Within PET-OMat-S (machine-learned potential), Mg_Co^{0} in magnesium cobalt hydride in P4/nmm (relative to the pure elements, supercell of 32 atoms) is found to have an E_form of 3.41 eV.